{"compound": "SnBaTl2Te4", "space_group": "P-421c", "system": "temperature: 300", "method": "r2SCAN+rVV10", "κL along the highest-κ direction at 300 K (r2SCAN, BTE) [W/m-K]": 0.29, "isotopically pure average lattice thermal conductivity at 300 K (r2SCAN, BTE) [W/m-K]": 0.27, "four-phonon (4ph) share of scattering among the phonons responsible for heat transport at 300 K from the Peierls–Boltzmann equation in r2SCAN [%]": 16.0, "mean free path above which phonons carry half of the heat at 300 K (Boltzmann transport, r²SCAN) [nm]": 2.7, "lattice thermal conductivity along the a axis at 300 K from the Boltzmann transport equation with r2SCAN [W/m-K]": 0.29, "κph(300 K) parallel to b from the Peierls–Boltzmann equation at the r²SCAN level [W/m-K]": 0.29}
{"compound": "Sn3InRbGe2", "space_group": "Pc", "method": "DFT-r2SCAN", "crystallographic density Dx [g/cm³]": 5.23, "atomization energy per atom [eV atom⁻¹]": 3.05}
{"compound": "chalcopyrite zinc germanium nitride", "system": "temperature: 300", "method": "DFT-r2SCAN", "c-axis phonon thermal conductivity κph at T = 300 K (Boltzmann transport equation, r²SCAN meta-GGA) [W/m-K]": 69.30}
{"compound": "Al2BeS4", "space_group": "Fd-3m", "method": "DFT-HSE06", "theoretical energy band gap [eV]": 3.2}
{"compound": "AlLaO", "space_group": "P4/nmm", "system": "(103) surface", "method": "DFT-r2SCAN", "work function Φ [eV]": 3.0}
{"compound": "FeRb2GeO4", "space_group": "I-4", "method": "r2SCAN+U", "mean atomic volume [Å³ per atom]": 16}
{"compound": "Sn2Ag3Ge3As6", "space_group": "I-43m", "method": "DFT-HSE06", "theoretical Eg^dir [eV]": 0.49}
{"compound": "KGa3Al2SnP6", "space_group": "P63mc", "system": "(11-23) surface", "method": "DFT-r2SCAN", "remark": "may be polar", "surface energy σ [J/m²]": 0.9}
{"compound": "Mg3NbN3F", "space_group": "R3m", "method": "DFT-r2SCAN", "mean atomic volume [Å³ per atom]": 11}
{"compound": "MnCo3", "space_group": "Cmcm", "method": "DFT-r2SCAN", "mean atomic volume [Å³ per atom]": 12}
{"compound": "FeMg4O5", "space_group": "I4/m", "method": "r2SCAN+U", "max. atomic moment [μB]": 3.42, "magnetisation μ0M [T]": 0.00, "energy of the lowest non-ferromagnetic order relative to the ferromagnetic state [meV per magnetic atom]": -34}
{"compound": "Pt2MgSc", "space_group": "Fm-3m", "method": "DFT-r2SCAN", "incompressibility [GPa]": 140}